Calculated properties

| Formula | Functional | Ideal work of separation [J/m2] | Shortest interfacial contact distance [Å] | Dipole potential step across the interface [eV] |
|---|---|---|---|---|
| B1 KF(100) on top of cubic CsF(100) | r2SCAN+rVV10 | 0.213 | 2.73 | 0.516 |